First-principles data

## migration of F atoms through the bulk copper lattice
RPBE results
remark: the same calculation in r2SCAN missed its lab check
diffusion activation energy Q, including any defect formation: 1.04 eV

## diffusion of Ti along the Σ11 (113)[11̄0] symmetric tilt GB in fcc Rh
r²SCAN results
remark: this method missed its lab check
total activation energy for diffusion along [11̄0]: 2.32 eV
total activation energy for diffusion along [332̄]: 3.25 eV
activation energy in the easiest direction minus the bulk value: -1.41 eV
ΔQ + E_seg for the direction of lowest activation energy, with ΔQ = Qgb − Q_bulk: -1.45 eV

## N diffusion along the Σ9 (221)[11̄0] STGB in bcc Mo
r²SCAN results
remark: this method missed its lab check
total activation energy for diffusion along [11̄0]: 1.32 eV
total activation energy for diffusion along [114̄]: 2.12 eV
activation energy in the easiest direction minus the bulk value: 0.53 eV
ΔQ + E_seg for the direction of lowest activation energy, with ΔQ = Qgb − Q_bulk: -1.86 eV

## grain-boundary diffusion of Si in the bcc W Σ13 (510)[001] symmetric tilt boundary
RPBE results
remark: the same calculation in r2SCAN missed its lab check
total activation energy for diffusion along [001]: 3.35 eV

## Al diffusion in bulk hcp Ru
RPBE results
remark: the same calculation in r2SCAN missed its lab check
diffusion activation energy Q, including any defect formation: 4.43 eV

## C diffusion in fcc Ir (bulk)
r²SCAN results
remark: this method missed its lab check
diffusion activation energy Q, including any defect formation: 1.55 eV

## O diffusion along the Σ11 (113)[1-10] symmetric tilt grain boundary in fcc Au
PBEsol results
remark: the same calculation in r2SCAN missed its lab check
total activation energy for diffusion along [11̄0]: 0.56 eV
total activation energy for diffusion along [332̄]: 0.71 eV
activation energy in the easiest direction minus the bulk value: -0.07 eV
ΔQ + E_seg for the direction of lowest activation energy, with ΔQ = Qgb − Q_bulk: -0.50 eV